FeMn5Ge3 in P6_3/mcm, Mo atom occupying a Mn lattice site (11-fold site), 1/20 substitution; HSE06; density of states within about 0.4 eV of the Fermi level 0.319 states/eV per atom; spin polarisation near the Fermi level -33.70 %; net spin moment of the cell 74.32 μB; largest spin moment on one atom 3.629 μB
CuAg2NTe4 in P-42_1m; LDA; density of states within about 0.4 eV of the Fermi level 0.491 states/eV per atom